Ti_Si in WSi₂(112) (tetragonal phase, Si termination, depth 0.5 Å) (Ti does not stay on-site when relaxed) was studied in BEEF-vdW on rescaled rev-vdW-DF2 geometries (remark: the same calculation in rev-vdW-DF2 missed its lab check on pure metals), where its substitution energy (Ti taken from solid Ti, Si returned to solid Si) equals 0.02 eV and its segregation energy (from the like site 4.4 Å deep, negative if this site is favored) equals -0.61 eV.
Within a mean-field microkinetic model on RPBE//rev-vdW-DF2 (worse than guessing on published processes), thermal ALD of Mo on Mo(110) from MoO2I2, then Al(CH3)3 (doses: 10 Pa for 2 s then 100 Pa for 10 s, with 5 s purges) (remark: this model missed its lab check; saturation is unsure, as dense layers rebuild the surface; no growth of Mo, with solid Al2O3 favoured; that may be false, as this functional puts deposition too far uphill) is found to have a net Mo growth per cycle (400 °C) of 0.00 atoms/nm².